{"formula": "Rh3Ir", "sg": "No. 194", "xc": "r²SCAN", "bulk modulus K [GPa]": 305}
{"formula": "CuP15", "sg": "No. 2", "case": "(010) surface", "xc": "r²SCAN", "surface energy σ [J m⁻²]": 0.12}
{"formula": "SrGa2S4", "sg": "No. 70", "case": "(100) surface", "xc": "r²SCAN", "surface energy σ [J m⁻²]": 0.53}
{"formula": "Ba6AgS5", "sg": "No. 12", "xc": "r2SCAN+rVV10", "volume [Å³/atom]": 33.3}
{"formula": "VSbO5", "sg": "No. 19", "xc": "r2SCAN+U", "modulus of rigidity (G) [GPa]": 47, "Young's modulus E [GPa]": 115}
{"formula": "Zr2Co3Sn2", "sg": "Pn-3m", "xc": "r²SCAN", "formation energy from the elements [eV atom⁻¹]": -0.35}
{"formula": "LiCu5Mg3Zn4Al4Se16", "sg": "No. 1", "xc": "HSE", "calculated VBM–CBM gap [eV]": 1.64}
{"formula": "KCu2Si2", "sg": "No. 139", "xc": "r²SCAN", "formation energy from the elements [eV atom⁻¹]": 0.08}
{"formula": "Ga2TiSe4", "sg": "No. 156", "xc": "HSE", "volume [Å³/atom]": 26.7}
{"formula": "CaFe2Al8Si2", "sg": "No. 63", "case": "(010) surface, non-spin-polarized", "xc": "r²SCAN", "surface energy σ [J m⁻²]": 1.39}
{"formula": "TiMoB3", "sg": "No. 63", "xc": "r²SCAN", "net magnetic moment μ [μB/atom]": 0.00}
{"formula": "Au2AsP2", "sg": "No. 12", "xc": "r²SCAN", "modulus of rigidity (G) [GPa]": 34, "Young's modulus E [GPa]": 90}
{"formula": "SrCaHf2O6", "sg": "No. 148", "xc": "r²SCAN", "modulus of rigidity (G) [GPa]": 59, "Young's modulus E [GPa]": 155}
{"formula": "ZrTaCo4", "sg": "F-43m", "xc": "r²SCAN", "crystallographic density Dx [g/cm3]": 10.52, "energy above the convex hull of competing phases [meV/atom]": 96, "cohesive energy per atom [eV atom⁻¹]": 5.54, "D(EF) [per eV per atom]": 0.82}
{"formula": "NdYMg6", "sg": "No. 215", "xc": "BEEF-vdW", "volume [Å³/atom]": 26.3}
{"formula": "CsPt2In3", "sg": "No. 129", "xc": "r2SCAN+rVV10", "bulk modulus K [GPa]": 41}